We ran PBEsol+SOC on Mn2AgAl3 (P4/mmm) ([001] axis strained uniaxially by -4.5%) and found that its N(E) within ~0.2 eV of EF is 0.583 states/eV per atom, its largest atomic spin magnetic moment is 1.900 μ_B and its maximum absolute local orbital moment is 0.032 μ_B.